Formula	Space group	Case	Theory	Remark	Result
SrCa2Ga	P4/mmm, no. 123	-	HSE06	doubtful	mean Fermi velocity 4.783 10⁵ m/s
MgScSi2	P4/mmm, no. 123	in the MgScGe2 lattice	r2SCAN+D3(BJ)-ATM	doubtful	mean Fermi velocity 6.325 10⁵ m/s
WMoAl2	Pm	-	rSCAN	doubtful	mean Fermi velocity 5.162 10⁵ m/s
Zr2AgAl	P4/mmm, no. 123	+1.5% uniaxial strain parallel to [110]	PBEsol	-	mean Fermi velocity 3.619 10⁵ m/s; energy relative to the unstrained cell 1.235 meV/atom; uniaxial stress, positive in tension 1.584 GPa